Simulation summary

Compound & Symmetry & Functional & Mean free-carrier plasma frequency ω_pl [eV] \\
\hline
Ti5C3O2 & R-3m & r2SCAN+rVV10, from the Fermi surface & 4.64 \\